First-principles data

HSE06 ΔSCF on r2SCAN+rVV10 geometries gives a surface Hf atom (bonded to 6 O; 1.5 Å below the adsorbate-free surface's top heavy atom) beside the adsorbed product of the step O-H* + (O)2Hf(NEtMe)2* → (O)3Hf(NEtMe)* + HNEtMe (earlier: Hf(NEtMe)4 binds at O-H and loses NEtMe as HNEtMe, then the grafted group loses NEtMe as HNEtMe to another O-H) on hydroxylated monoclinic HfO2(001) surface (7.6 bridging OH/nm²) (adsorption density 0.95 nm⁻²) (remark: its lab check passed, but had no case like this; its calibration, in a metal, may not carry over; the product may have lower forms; less sure for a transition metal in a compound) an EB(Hf 4f7/2) (adsorbate-free surface E_vac = 0, calibrated to one experimental line) of 20.92 eV.